Q: What does GGA-PBE give for MoOsB (Pnma)?
A: The formation energy is -0.09 eV per atom.

Task: estimate the r²SCAN result for tetragonal LaPdZn₄Ga₂ (P4/mmm, tetragonal).
Answer: formation energy -0.44 eV per atom

Q: What does r²SCAN+U give for CsMnF4 (P1)?
A: The formation energy is -2.95 eV per atom.

Task: estimate the GGA-PBEsol result for orthorhombic Ag₂RaGeS₄ (I222, orthorhombic).
Answer: formation energy -0.77 eV per atom

Q: What does r²SCAN give for hexagonal NaSnAs (P6₃mc, hexagonal)?
A: The formation energy is -0.42 eV per atom.

Task: estimate the r²SCAN+U result for cubic KBaMnIO₆ (F4̄3m, cubic).
Answer: formation energy -1.75 eV per atom

Task: estimate the r²SCAN+U result for monoclinic Li₃FePdO₅ (C2/m, monoclinic).
Answer: formation energy -1.64 eV per atom

Task: estimate the r²SCAN+rVV10 result for rhombohedral RbScSe₂ (R3̄m, rhombohedral).
Answer: formation energy -1.86 eV per atom

Task: estimate the r²SCAN result for Mn2Cr2VSe6 (R-3).
Answer: formation energy -0.91 eV per atom

Q: What does r²SCAN+U give for monoclinic MnFe₅O₈ (C2/m, monoclinic)?
A: The formation energy is -1.73 eV per atom.

Task: estimate the r²SCAN result for hexagonal Ba₃IrSi₃N₃ (P6₃/m, hexagonal).
Answer: formation energy -0.62 eV per atom

Experiment gives Ag2S (α) a formation enthalpy of -33 kJ/mol, or -0.114 eV/atom (298.15 K).
Task: estimate the r²SCANh result for orthorhombic Ag₂S (P2₁2₁2₁, orthorhombic).
Answer: formation energy -0.13 eV per atom

Q: What does r²SCAN give for monoclinic Cu₃W₂Re₂O₁₂ (C2/m, monoclinic)?
A: The formation energy is -1.57 eV per atom.

Task: estimate the r²SCAN+rVV10 result for orthorhombic BaNiGe (Pnma, orthorhombic).
Answer: formation energy -0.55 eV per atom

Task: estimate the HSE06+D3 result for tetragonal CsLa₂Br₄Cl (I4/mcm, tetragonal).
Answer: formation energy -2.10 eV per atom

Task: estimate the r²SCAN result for rhombohedral Nb₂V₂C₃ (R3̄m, rhombohedral).
Answer: formation energy -0.59 eV per atom

Task: estimate the r²SCANh result for Ra2ThTiO6 (Amm2).
Answer: formation energy -3.43 eV per atom

Experiment gives BaSiO3 (P212121) a formation enthalpy of -3.3655 eV/atom (298 K).
Q: What does r²SCAN give for cubic perovskite BaSiO₃?
A: The formation energy is -2.72 eV per atom.

Task: estimate the r²SCAN+U result for V2SiO4 (Fd-3m).
Answer: formation energy -2.61 eV per atom

Q: What does r²SCAN+rVV10 give for triclinic MnSbOF₃ (P1̄, triclinic)?
A: The formation energy is -2.33 eV per atom.

Task: estimate the r²SCAN+rVV10 result for rhombohedral Cs₃Pt₂ (R3̄c, rhombohedral).
Answer: formation energy -0.12 eV per atom

Q: What does r²SCAN+rVV10 give for ScTeI (P3m1)?
A: The formation energy is -1.41 eV per atom.

As measured, UO2(SeO3) (P21/m) has a formation enthalpy of -1522 kJ/mol (298.15 K).
Task: estimate the GGA-PBE result for UO2(SeO3) (P21/m).
Answer: formation energy -2.06 eV per atom

Task: estimate the GGA-PBE result for hexagonal NaSnP (P6₃mc, hexagonal).
Answer: formation energy -0.30 eV per atom

Task: estimate the r²SCAN result for LaFe3Ge (Cm).
Answer: formation energy 0.04 eV per atom

Task: estimate the HSE result for Y2BeB2O7 (P-421m).
Answer: formation energy -3.18 eV per atom

Task: estimate the r²SCAN+rVV10 result for KPtBe2 (R-3m).
Answer: formation energy -0.28 eV per atom

Q: What does GGA-PBE give for triclinic NaMn₂F₆ (P1̄, triclinic)?
A: The formation energy is -2.46 eV per atom.

Q: What does r²SCAN+rVV10 give for K2Ra2V3F12 (P-3m1)?
A: The formation energy is -3.41 eV per atom.

Q: What does GGA-PBEsol give for K2VH7 (P3m1)?
A: The formation energy is 0.00 eV per atom.

Q: What does r²SCAN give for monoclinic AgInSn₂S₆ (C2/c, monoclinic)?
A: The formation energy is -0.53 eV per atom.

Task: estimate the r²SCAN+U result for monoclinic Li₂Mo₃F₁₂ (P2₁/c, monoclinic).
Answer: formation energy -2.82 eV per atom